At the rev-vdW-DF2 level, Ru(acac)2* → Ru(CH₃C(O)CHC(CH₂)O)(acac)* + H* on Ru(10-15) (acac: acetylacetonate) shows a C–H distance in the transition state, breaking bond of 1.44 Å, a magnitude of the imaginary vibrational wavenumber at the saddle point, slab kept rigid of 877 cm⁻¹, a q_ads(TS), net Bader charge of -1.13 e and a zero-point energy contribution to the forward activation barrier of -0.14 eV.

At the ωB97M(2)//PBE0-D3(BJ) level, the gas-phase reaction TaF4(NHtBu) → TaF4(NH2) + Me2C=CH2 (remark: not checked against measurements) shows a reaction enthalpy at 298 K of 71.4 kJ mol⁻¹.

According to hybrid DFT (HSE06), an O vacancy with added 2 H near the interface of amorphous Al2O3 on bixbyite In2O3(001) (0.0 Å into the bixbyite In2O3 from interface 1) (remark: one site in one model; the passivant doesn't stay bonded at the defect; a nearby site is lower; a lower state of another sort isn't counted; its depth differs with its charge; not checked against measurements) has a passivation energy (negative if exothermic) referenced to molecular H₂, for EF at mid-gap in bixbyite In₂O₃ of -1.66 eV.

At the PBEsol (partly with r2SCAN force constants) + T-matrix and Boltzmann transport level, the F_O defect in rutile stannic oxide in P4₂/mnm (charge +1, no free-carrier scattering, averaged over directions) (remark: the same calculation in r2SCAN missed its lab check on dopants that give free carriers; the defect's scattering is probably a little low) shows a critical defect concentration for a 10% drop in κL at room temperature of 1.3e+20 cm⁻³.

According to HSE06+rVV10 on r2SCAN+rVV10 geometries, one Ni atom on free-standing pristine monolayer 1H-MoS2, at 4% biaxial tension (remark: not checked against measurements) has a through-plane migration barrier across the sheet from the landing site of 1.84 eV.

At the DFT (r2SCAN) level, P42/nmc ZrO₂ containing 6.25 cation% Y, compensating O vacancies on 1.56% and further uncompensated O vacancies on 1.56% of the O sites (stress-free, one quasi-random Zr30Y2O62 cell) (remark: the same calculation in r2SCAN+rVV10 missed its lab check) shows a mean static dielectric constant at fixed strain of 43.0, a smallest eigenvalue of the static εr tensor at zero strain change of 21.6, an intermediate principal value of the clamped static dielectric tensor of 51.7 and a largest principal low-frequency dielectric constant, clamped (fixed strain) of 55.6.

At the PBEsol ΔSCF on r2SCAN+rVV10 geometries level, a surface Zn atom (bonded to 4 O; 2.5 Å below the adsorbate-free surface's top heavy atom) beside the adsorbed product of the step O-AlMe2* + H2O → O-AlMe(OH)* + CH4 (earlier: AlMe3 monomer binds at O-H and loses Me as CH4) on OH-terminated amorphous InGaZnO₄ (6.9 OH nm⁻²) (coverage 0.86 per nm²) (remark: its lab check passed, but had no case like this; one small patch, and a learned potential made the glass; the surface is metastable, as it has a lower form; its calibration, in a metal, may not carry over; the product may have lower forms) shows an EB(Zn 2p3/2) (adsorbate-free surface E_vac = 0, calibrated to one experimental line) of 1025.90 eV.

According to RPBE on r2SCAN+rVV10 geometries, a shorted capacitor of wurtzite Al0.67Sc0.33N (0001) between B-ended TiB2(0001) electrodes (8 cation planes thick, ordered alloy with zigzag chains of the rarer cation, AlB2-type TiB2 strained to fit the film, abrupt single-domain model) (remark: the same calculation in r2SCAN+rVV10 missed its lab check; the electrode is strained by up to 6.8%; an electrode reconstructed; includes any change in the interface's bonding) has a switching-induced shift of the electron injection barrier (P away from minus toward the electrode) of -1.33 eV.

At the r2SCAN + T-matrix and Boltzmann transport level, the In_C defect in carbon in Fd-3m (charge -1, no free-carrier scattering, 1e20 defects/cm³, 300 K, relaxation-time approximation) (remark: this method missed its lab check on dopants that give free carriers) shows a phonon frequency at 50% cumulative lattice thermal conductivity of 12 THz and a cutoff phonon mean free path for 50% accumulation of κ_lat of 130 nm.

According to DFT (PBEsol), migration of the manganese interstitial in monoclinic zirconium dioxide in P2₁/c (path: the lowest for long-range travel along one line, charge +3) (remark: a rival form or path lies close; the supercell may bias an open shell's anisotropy; not checked against measurements) has a slope of migration energy vs. tensile biaxial strain in the (001) plane of -12 meV/% and a strain coefficient of the migration energy under uniaxial tension along [100] of 50 meV/%.

According to RPBE, the rhenium–vacancy pair moving on the iridium sublattice in iridium (path: the lowest for long-range travel) has a migration energy barrier of 3.19 eV.

According to ωB97M-V//ωB97X-D3(BJ), the product complex of the gas-phase reaction Si(CH3)2(N(CH3)2)2 + Si(NH2)(OSiH3)3 → Si(CH3)2(N(CH3)2)(NHSi(OSiH3)3) + HN(CH3)2 (singlet; second reactant: a molecular model of an amino group on oxide; surface modeled: silicon oxynitride) (remark: not checked against measurements) has an enthalpy at 298 K with respect to the infinitely separated reactants of -61.4 kJ mol⁻¹.